First-principles data

Task: estimate the rev-vdW-DF2 result for N2H4* decomposition to 2 NH2* on the (111) surface of iridium already carrying 1.9 cyclopentadienyl (Cp) groups per square nanometer (1.61 nm² cell) (remark: the layer has a lower arrangement that the search missed).
Answer: N-N distance in the transition state (breaking bond) 1.81 Å, magnitude of the transition state's imaginary frequency (rigid slab) 382 cm-1, net Bader charge on the adsorbate in the transition state 0.02 e and zero-point correction to the forward barrier -0.08 eV